Calculated properties

r2SCAN+rVV10 gives pyridine adsorbed on bare W(110) surface (slab cell with a surface area of 1.13 nm²) a nearest-neighbor distance from the molecule's N to surface W of 2.08 Å, a nearest-neighbor distance from the molecule's C to surface W of 2.19 Å, a maximum fractional increase in the molecule's N-C bond length upon adsorption of 6 % and a net charge of the adsorbed molecule by Bader charge analysis of -1.25 e.